Computed values

We ran r²SCAN+rVV10 on the (Te_Zr + Zr_Te) defect complex in rhombohedral Zr2Te3 [R-3, no. 148] (charge: 0) and found that its formation energy of a close antisite pair is 6.35 eV.
We ran DFT (r2SCAN) on a random solid solution of Ba3V1.8Nb0.2O8 [R-3m, no. 166] and found that its enthalpy of formation is -3.15 eV atom⁻¹.
When Ti on Al's site in delafossite AgAlO2 [R-3m] is calculated with r²SCAN with HSE06 band edges (remark: further charges may be stable), the emission FWHM at 300 K for hole capture in charge state 0 is 0.43 eV.
When O vacancy in Ba4Nb2O9 [P63/m] (site 12i at 0.11 0.36 0.61) is calculated with r²SCAN with HSE06 band edges (remark: further charges may be stable), the no. of unpaired electrons for defect charge +2 is 0.00, the no. of unpaired electrons for defect charge 0 is 0.00 and the no. of unpaired electrons for defect charge -1 is 1.
When a dilute Se solute in TiCoAs [Pnma] is calculated with DFT (r2SCAN) (remark: it replaces As; with a chemical potential of -1.48 eV for the replaced atom), the enthalpy of solution from the pure element is -0.84 eV.
We ran r²SCAN+rVV10 with HSE06 band edges on a Cd self-interstitial (Cd(i)) in monoclinic CdMgTe2 [Cm, no. 8] (remark: further charges may be stable) and found that its no. of unpaired electrons for defect charge +2 is 0.00, its no. of unpaired electrons for defect charge +1 is 1 and its no. of unpaired electrons for defect charge 0 is 0.00.
When orthorhombic Sn3CaBa(001) surface [Cmce, no. 64] (terminated by a half-occupied layer of Ba, with BaSn beneath) is calculated with DFT (r2SCAN), the γ_surf is 0.55 J m-2.
We ran DFT (r2SCAN) on a neutral vacant In site (VIn) in orthorhombic In3Au3Ba [Pmmn, no. 59] (4e (0.25, 0.06, 0.61), In-rich environment) and found that its energy of formation is 1.32 eV.